Calculated properties

Task: estimate the DLPNO-CCSD(T)/CBS//B3LYP-D4 plus ωB97M-V/SMD solvation result for the aqueous cleavage of the Si-Si bond of Si(NH2)3-SiH3 (a cluster model of silicon-rich nitride) by HF2⁻ (3 further explicit waters, etchant at 1 mol/L, associative path) (remark: this method missed its lab check).
Answer: free energy of the pre-reaction complex with respect to the isolated reactants at 25 °C 30.1 kJ mol⁻¹, ΔG of TS1 for Si-F bond formation at 25 °C with respect to the separate reactants 37.6 kJ mol⁻¹, free-energy difference at 25 °C (first intermediate, an adduct, minus separated reactants) -19.7 kJ mol⁻¹, G(TS2) − ΣG(isolated reactants) for the Si–F bond-forming step at 25 °C 50.7 kJ mol⁻¹, ΔG(IM2) relative to isolated reactants (adduct, T = 25 °C) 10.5 kJ mol⁻¹ and ΔG of the third saddle point relative to separated reactants, breaking of the Si-Si bond, 25 °C 36.8 kJ mol⁻¹

Task: estimate the r²SCAN+rVV10 result for the reaction Ge-Se + HCl → Ge-Cl + H-Se of one molecule with one Ge-Se bond in amorphous GeSe₂ network (with the unreacted molecule near a typical 2.38 Å bond between the Ge to be attacked (4 Se neighbors) and the leaving Se (2 Ge neighbors, bond angle 80°)) (remark: a learned potential made the glass).
Answer: Bader charge on Ge at the site of attack 1.00 e, Bader charge on the leaving Se atom -0.50 e, net atomic charge of the molecule's Cl from Bader analysis -0.36 e and Bader charge of the transferred hydrogen 0.30 e

Q: What does PBEsol ΔSCF on r²SCAN+rVV10 geometries give for a C atom (bonded to 2 H and 2 C; one of 2 alike) of intact adsorbed BuSH on monoclinic ZrO₂(-111) hydroxylated to 4.5 bridged OH groups/nm² (0.75 nm⁻² coverage) (remark: not checked against measurements; at best metastable, as a reacted form is lower; a bond of the surface opens)?
A: The core-level C 1s binding-energy shift (relative to C bonded to 2 H and 2 C in gaseous BuSH, the lower in binding energy of 2 such) is -1.10 eV.

Q: What does a mean-field microkinetic model on optB88-vdW//rev-vdW-DF2 (worse than guessing on published processes) give for two-step thermal ALD of Ru on Ru(10-11), with a Ru(C2H5)Cp(CO)2 dose followed by an O₂ dose (doses: 10 Pa for 2 s then 100 Pa for 10 s, with 5 s purges) (remark: this model missed its lab check; the model has no sink for the precursor's carbon, so any that stays limits growth; saturation is unsure, as dense layers rebuild the surface)?
A: The ALD window lower temperature limit, 50–400 °C scan is 200 °C.

Task: estimate the r²SCAN ΔSCF on r²SCAN+rVV10 geometries result for a surface Zn atom (bonded to 3 O, and to Si of the adsorbate; 0.3 Å above the adsorbate-free surface's top heavy atom) beside the adsorbed product of the step Si2Cl6 → SiCl3* + SiCl3* (SiCl3 = trichlorosilyl) on clean (10-10) surface of wurtzite ZnO (0.75 nm⁻² coverage) (remark: its lab check passed, but had no case like this; the product may have lower forms).
Answer: Zn 2p3/2 binding energy shift relative to the substrate peak 0.80 eV, Zn 2p3/2 CLS in the initial-state approximation, relative to the substrate peak 1.14 eV and screening component of the substrate-referenced zinc 2p3/2 binding-energy shift -0.34 eV

Task: estimate the r²SCAN ΔSCF on r²SCAN+rVV10 geometries result for a C atom (in C6H18N3Ti; bonded to 3 H and N; one of 6 alike) of reacted Ti(NMe2)4 (split into C6H18N3Ti (on N and Si) and C2H6N (on Si)) on adsorbate-free β-Si₃N₄(0001) (0.67 nm⁻² coverage) (remark: not checked against measurements; the surface is metastable, as it has a lower form; other products may be lower).
Answer: C 1s binding energy shift with respect to C bonded to 3 H and N in gaseous tetrakis(dimethylamido)titanium, average of 8 such atoms 0.27 eV, initial-state part of the C 1s shift (relative to C bonded to 3 H and N in gaseous Ti(NMe2)4, a mean over 8 such atoms) 1.37 eV and final-state (screening) part of the C 1s shift (relative to C bonded to 3 H and N in gaseous Ti(NMe2)4, a mean over 8 such atoms) -1.10 eV

Q: What does r2SCAN give for a Zn atom (neighbours O at 2.00, 2.03, 2.07 and 2.19 Å; H at 1.78 Å; nearest metal Ga at 2.87 Å; 1.78 Å from the defect) at an O vacancy holding one H (charge 0; as H on metal; the missing O was bonded to 1 Ga and 2 Zn; nearest metals Zn at 1.6 Å, Zn at 1.8 Å, Ga at 2.2 Å, Zn at 3.3 Å and Ga at 3.3 Å) in reduced-density amorphous InGaZnO₄ (ρ = 5.53 g cm⁻³) (remark: a learned potential made the glass; this form is never the stable one in HSE06)?
A: The Ns↑ − Ns↓ in the atom's PAW sphere is 0.010 electrons, the α minus β p-electron population in the atom's PAW sphere is 0.010 electrons and the d spin density integrated over the atom's PAW sphere is 0.004 electrons.

Task: estimate the transition-state theory on HSE06-D3(BJ)//r²SCAN+rVV10 with a ωB97M-V cluster correction result for the reaction SbH3(g) → SbH2* + H* (dissociative adsorption) at the two atoms of the upper terrace's last dimer (bare Si and bare Si) on otherwise H-terminated Si(001)-(2×1) with rebonded SB steps (surface cell area 4.73 nm²) (remark: r2SCAN+rVV10 missed its lab check on barriers; a barrierless path may exist; a lower path may exist).
Answer: base-10 logarithm of the rate constant (s⁻¹) at 800 °C, with the adsorbed state as the initial state 11.8 and base-10 logarithm of the rate constant (s⁻¹) at 1000 °C, with the adsorbed state as the initial state 11.9

Q: What does harmonic transition-state theory on r²SCAN+rVV10//rev-vdW-DF2 give for the surface reaction CH₃OH* → CH₂OH* + H* over Ir(111) in the presence of 1.9 adsorbed acac groups per nm² (1.61 nm² cell, acac: acetylacetonate) (remark: the same calculation in rev-vdW-DF2 missed its lab check on clean surfaces' barriers)?
A: The decadic logarithm of the forward rate coefficient in s⁻¹ at 200 °C is 7.0, the decadic logarithm of the forward rate coefficient in s⁻¹ at 300 °C is 8.1, the decadic logarithm of the forward rate coefficient in s⁻¹ at 400 °C is 8.9 and the lg(k_rev/s⁻¹) at 300 °C, site-normalised, unit coverages is 6.2.

Task: estimate the HSE06 result for an O vacancy (charge +1; the missing O was bonded to 3 Ga; nearest metals Ga at 1.8 Å, Ga at 2.1 Å, Ga at 3.0 Å, Ga at 3.2 Å and Ga at 3.3 Å) in amorphous form of Ga₂O₃ (remark: not checked against measurements; a learned potential made the glass).
Answer: relative energy E_rel (zero at the mean of the two neighboring charge states, positive for a never-stable form) 1.40 eV

Q: What does r2SCAN give for polar orthorhombic (Pca21) HfO₂ with Ti on 12.5% of the cation sites ((001) epitaxial film, biaxial strain of 0%, alloy modelled by one Hf₂₈Ti₄O₆₄ SQS, spatially uniform switching where the spacer layers turn polar and the polar layers turn into spacers) (remark: the same calculation in r2SCAN+rVV10 missed its lab check; real films switch at far lower fields)?
A: The Ec (intrinsic, max. path slope, forward) is 20.7 MV/cm and the Ec (intrinsic, max. path slope, backward) is 20.8 MV/cm.

Task: estimate the PBE0-D3(BJ)/SMD//B3LYP-D4 result for aqueous Si–N cleavage of the Si(OH)₂F-NHSiH₃ cluster model of SiN_x with water as the reactant and NH₃ as the promoter (with 3 extra explicit water molecules and 1 M etchant, via an associative route) (remark: this method missed its lab check).
Answer: free energy of the pre-reaction complex with respect to the isolated reactants at 25 °C 0.0 kJ mol⁻¹, activation free energy ΔG‡ from the isolated reactants to TS1 at 25 °C (H transfer with formation of the Si-O bond) 39.6 kJ mol⁻¹, free-energy difference at 25 °C (first intermediate, an adduct, minus separated reactants) 13.3 kJ mol⁻¹, relative Gibbs energy of TS2 (hydrogen transfer, 25 °C, separated reactants as zero) 21.8 kJ mol⁻¹, ΔG(IM2) relative to isolated reactants (adduct, T = 25 °C) 8.7 kJ mol⁻¹ and relative Gibbs energy of TS3 (Si-N scission, 25 °C, separated reactants = 0) 15.3 kJ mol⁻¹

Q: What does HSE06 give for a Si dangling bond (backed by two Si and one Ge, a centre of the Pb family) near the interface of SiO₂ on Si₀.₇₅Ge₀.₂₅(001) pseudomorphic to Si (0.9 Å into the Si0.75Ge0.25 from interface 1, total charge 0, reaction: Si-H + H2S → Si-SH + H2) (remark: one path at one site in one model; the products have a lower arrangement; not checked against measurements)?
A: The product-state energy referenced to the isolated neutral passivated defect and gaseous H₂S is 1.11 eV.

Task: estimate the ωB97X-D3(BJ) result for the reactant complex of the gas-phase protolysis Ti(N(CH3)2)3Cp + CH3OH → Ti(N(CH3)2)3(CH3O) + CpH (singlet).
Answer: Ti–C separation for the bond that undergoes scission in the reaction 2.36 Å, Mayer bond order of the Ti–C bond broken in the reaction 1.92, H–O separation for the bond that undergoes scission in the reaction 0.98 Å, Mayer bond order of the H–O bond broken in the reaction 0.90, d(Ti–O) for the bond formed by the reaction 3.75 Å and MBO(Ti–O) for the bond formed during the reaction 0.07

Q: What does a mean-field microkinetic model on rev-vdW-DF2 (worse than guessing on published processes) give for thermal ALD of MoSi2 on Si-terminated hexagonal MoSi2(10-11) from MoI4, then SiH4 (doses: 10 Pa for 2 s then 100 Pa for 10 s, with 5 s purges) (remark: this model missed its lab check; growth from the precursor alone may be false; whether it grows is reversed if a metal atom can join or leave the film with one halogen; saturation is unsure, as dense layers rebuild the surface; unlimited, CVD-like growth from an endless supply of gas, off the film's composition, with solid MoI2 favoured)?
A: The net number of Mo atoms deposited per unit area per cycle at 400 °C is 17000 atoms/nm² and the net number of Si atoms deposited per unit area per cycle at 400 °C is 18000 atoms/nm².

Task: estimate the DLPNO-CCSD(T)/CBS//B3LYP-D4 plus ωB97M-V/SMD solvation result for the aqueous oxidation of the Si-Si bond of SiH2F-SiH3 (a cluster model of silicon) by HO2⁻ (3 further explicit waters, etchant at 1 mol/L, multistep oxidation) (remark: this method missed its lab check).
Answer: Δ‡G at 25 °C (greatest increase from the reactants or any preceding local minimum) 20.5 kJ mol⁻¹ and log10 of the reaction rate per bond in 1/s from the Eyring equation at 25 °C with 1 M etchant 9.2

Task: estimate the G0W0@ωB97X-D3(BJ)//ωB97X-D3(BJ) result for gaseous InI (name: indium monoiodide).
Answer: binding energy of occupied level 1 counted down from the HOMO, degenerate levels counted once 8.8 eV

Q: What does harmonic transition-state theory on optB88-vdW//rev-vdW-DF2 give for the decomposition of surface-bound IrF₆ to surface-bound IrF₅ and F on Si-terminated IrSi(011) (b < a < c) bearing an Ir precoverage of 19.1 per nm² (1.57 nm² surface supercell) (remark: the same calculation in rev-vdW-DF2 missed its lab check on clean surfaces' barriers; the surface itself rearranges; may be too fast, as any rise to the separated fragments isn't counted)?
A: The decadic logarithm of the forward rate coefficient in s⁻¹ at 200 °C is 12.6, the decadic logarithm of the forward rate coefficient in s⁻¹ at 300 °C is 12.7, the decadic logarithm of the forward rate coefficient in s⁻¹ at 400 °C is 12.7 and the log10 of the reactive sticking probability at 300 °C is 0.0.

Q: What does DD-RSH-CAM give for the Rh_Ti defect in ordered PbZr₀.₅Ti₀.₅O₃ [R3m]?
A: The closest rhodium–oxygen distance, charge state -3 is 2.02 Å and the off-center distance of the Rh dopant, charge state -3 is 0.76 Å.

Q: What does r²SCAN on HSE06 geometries give for Ge on Al's site next to S on N's site in wurtzite AlN [P63mc] (charge -1, spin 1/2, about Cs symmetry, nucleus: S with 3 Al at 2.18 to 2.20 Å and 1 Ge at 2.52 Å, part of the defect, 2.52 Å from the atom with the most spin) (remark: the isotropic part lacks core polarization)?
A: The isotropic hyperfine parameter a for ³³S is 89.2 MHz and the b(³³S) [A∥ = a + 2b] is 5.85 MHz.

Task: estimate the r2SCAN result for cleavage on the (0001) plane of HfB2 [P6/mmm] (AlB2-type structure, cut between atomic planes 1.74 Å apart, with B outermost on one side and Hf on the other).
Answer: number of broken bonds per unit area 70.4 per nm² and longitudinal stiffness coefficient C_nnnn along the plane normal n 469 GPa

Task: estimate the B3LYP-D4/C-PCM result for the second transition state in the aqueous cleavage of the Si-Ge bond of Si(OH)2-Ge on an edge of a ten-atom cage cut from silicon and capped with H, as on a (100) face, with Si elsewhere (a cluster model of SiGe) by HF (3 further explicit waters, etchant at 1 mol/L, associative path; at this point: Si-Ge breaks).
Answer: Si–Ge(leaving group) distance 3.061 Å and imaginary frequency (absolute value) 67 cm^-1

Q: What does r²SCAN on r²SCAN+rVV10 geometries give for a C atom (in C5H7CuO2; bonded to 3 H and C; one of 2 alike) of the adsorbed product of the step O-H* + Cu(acac)2 → O-Cu(acac)* + Hacac on α-cristobalite SiO2(101) with 4.9 single silanols per nm² (coverage 0.61 per nm²) (remark: the product may have lower forms)?
A: The initial-state Bader charge of C (no core hole) is 0.02 e, the final-state partial charge on C from Bader analysis, including the charge of the core hole is -1.13 e, the screening electrons gained by the adsorbate with the core hole (Bader count, which overstates charge transfer) is 0.12 and the peak-to-peak variation of the initial-state carbon 1s shift among like atoms is 0.15 eV.

Task: estimate the HSE06 result for N_O near the Al₂O₃/Al₀.₂₅Ga₀.₇₅N(0001) interface (2.8 Å into the amorphous Al2O3 from interface 1, the Ga face, (0001), of Al0.25Ga0.75N against Al2O3, at a site bonded to 4 Al, Fermi level at the VBM of Al0.25Ga0.75N, against N2 molecules and O2 molecules) (remark: one site in one model; not checked against measurements).
Answer: formation energy of the defect with charge q = +3 2.00 eV, formation energy of the defect with charge q = +2 2.64 eV, formation energy of the defect with charge q = 0 5.67 eV and formation energy of the defect with charge q = -1 6.55 eV